Computed values

According to PBEsol on HSE06 geometries, the Mg_Ga–C_O center in beta-gallium sesquioxide (C2/m) (charge +2, spin 1/2, on the O site with 3 Ga at a mean 1.91 Å and the Ga site with 6 O at a mean 2.00 Å, about C1 symmetry, nucleus: Mg with 5 O at 1.95 to 2.11 Å, part of the defect, 3.64 Å from the atom with the most spin) has an e²qQ/h for ²⁵Mg of 12.4 MHz and an integrated spin magnetization in the atom's Voronoi volume of 0.009 electrons.